DFT results

compound	space group	case	functional	remark	result
Ba13Sn8Si6As22	I-42m	Sn vacancy	r2SCAN+rVV10 with HSE06 band edges	-	emission FWHM at room temperature for electron capture in charge state -1 0.22 eV
brannerite-type CdV2O6	C2/m	O vacancy, site 4i at 0.33 0 0.87	DD-RSH-CAM	further charges may be stable	(2+/+) level relative to the valence band maximum 1.84 eV; (2+/+) level's depth below the conduction band minimum 2.84 eV
cubic Y2O3	Ia-3	F on O's site next to interstitial H	HSE	-	pairing energy for Fermi level at the host's own trapped hole's level (> 0 is attractive) -0.25 eV; pairing energy for E_F = E_v + E_g/2 (> 0 is attractive) -0.25 eV; pairing energy for n-type limit, E_F = E_c (> 0 is attractive) -0.28 eV; pairing energy for neutral pair from neutral constituents (> 0 is attractive) 3.71 eV
AgY5Te4 (101) surface	I4/m	Te-terminated, with Y beneath	r2SCAN+rVV10	-	work function Φ 3.69 eV
Sn2Zn2As3N	C2	C(N) center	r2SCAN with HSE06 band edges	-	(0/-) level relative to the valence band maximum 0.01 eV; (0/-) level's depth below the conduction band minimum 0.27 eV
Ba2YCu5S6	C2/m	(010) surface, ending in Ba2YCu5S6 over Ba2YCu5S6	r²SCAN	-	outward relaxation of surface Ba atoms relative to the slab center 0.02 Å; outward relaxation of surface Y atoms relative to the slab center -0.34 Å
rutile SnO2	P42/mnm	In(Sn)-N(O) pair	PBE0	In_Sn–N_O(+4) may not be converged	(4+/3+) level relative to the valence band maximum 1.56 eV
K2Cs (10-10) surface	P63/mmc	Cs2K-terminated, with 2 K beneath	r²SCAN	-	outward relaxation of surface Cs atoms relative to the slab center -0.17 Å; outward relaxation of surface K atoms relative to the slab center 0.06 Å
Wadsley–Roth Nb9O25P	I-4	Mn(Nb) center, site 8g at 0.11 0.22 -0.01	r2SCAN with HSE06 band edges	further charges may be stable; By its imaginary polar vibration the perfect crystal would distort at 0 K, and these numbers are for the undistorted form	emission FWHM at room temperature for hole capture in charge state -2 0.74 eV
MgSeO3·2H2O (010) surface	P21/c	terminated by H (out of OH), with H, O (out of MgSeOH), O, O, MgSeH (out of MgSeOH), O, O (out of OH) and H beneath, from the bulk band edges	r²SCAN	-	ionization potential (IP) 7.31 eV
RuNiHf2Sb2 (001) surface	I-42d	NiRu-terminated, with Hf2Sb2 beneath and, on the other side, Hf2Sb2-terminated, with NiRu beneath	r²SCAN	-	mean E_surf 1.98 J m⁻²; mean tensile surface stress τ (in-plane average) 1.4 N/m
IrErSi (100) surface	Pnma	terminated by a half layer of Er, with Ir beneath	r²SCAN	-	outward relaxation of surface Er atoms relative to the slab center -0.20 Å
Al2SeS2 (100) surface	I41md	Al-terminated, with a half layer of S and Al2Se2S2 beneath, from the bulk band edges	HSE	-	ionization potential (IP) 6.59 eV
ZnSe2O5	Pbcn	C(O) center, site 4c at 0 0.43 0.25	DD-RSH-CAM	-	(4+/3+) level relative to the valence band maximum 1.79 eV; (4+/3+) level's depth below the conduction band minimum 3.82 eV; (+/0) level relative to the valence band maximum 3.11 eV; (+/0) level's depth below the conduction band minimum 2.51 eV; (0/2-) level relative to the valence band maximum 3.33 eV; (0/2-) level's depth below the conduction band minimum 2.28 eV
Na3POS3	Cmc21	(010) surface, ending in Na2S over NaS2, from the bulk band edges	HSE	-	conduction band minimum below the vacuum level 1.75 eV
MoSbOF9 (001) surface	P21/c	terminated by a half layer of F, with a half layer of F and O beneath, from the bulk band edges	r2SCAN+rVV10	-	conduction band minimum below the vacuum level 6.43 eV